Calculated properties

| formula | functional | remark | shortest Mo–N bond length between adsorbate and surface [Å] | shortest bond from adsorbate Mo to surface Mo [Å] | shortest Br–Mo bond length between adsorbate and surface [Å] | shortest N–Mo bond length between adsorbate and surface [Å] | d_max(Mo-Br) within the adsorbate [Å] | internal Br-H bond length of the adsorbate [Å] |
|---|---|---|---|---|---|---|---|---|
| Mo(HBr)(NH)Br2 adsorbed on the Mo/N-terminated (001) surface of β-Mo2N | rev-vdW-DF2 | some starts fell apart, so it may be short-lived | 2.00 | 2.63 | 2.63 | 2.12 | 2.90 | 1.45 |